crystal  symmetry  case  method  result
tetragonal Ba8Sb3AsH4  I4mm  -  r²SCAN  formation energy from the elements -1.09 eV atom⁻¹
tetragonal Au2Al  I41/amd  neutral Au_Al center, 30-site supercell, μ_Au at the Au-rich limit  PET-OMAD-S (machine-learned potential)  E_f 0.13 eV
Cs2NaLi3As2  Pm  -  r²SCAN  lattice constant a 6.865 Å; lattice constant b 4.634 Å; lattice constant c 7.236 Å
SnSi6C2Ge5  P1  P substituting for Ge (site 1 of 5), 1 in 10  r2SCAN+SOC  electronic DOS in a window of about ±0.4 eV centered on the Fermi energy 0.135 states/eV per atom